Simulation summary

r²SCAN+rVV10 run on BaNa2S7U2 in I4/mmm, No. 139 finished: sizes of spin moments (with spin-orbit coupling, U) = 1.07 μB
r²SCAN+rVV10 run on As4Ca2Na4Ti in Cc, No. 9 finished: volume = 25.1 Å³/atom